Calculated properties

Calculations on TaSiC2 in R3m with DFT-r2SCAN yield a density of states N(E) averaged over approximately EF ± 0.2 eV of 0.362 states/eV per atom and a mean magnitude of the group velocity on the Fermi surface of 3.785 10⁵ m/s.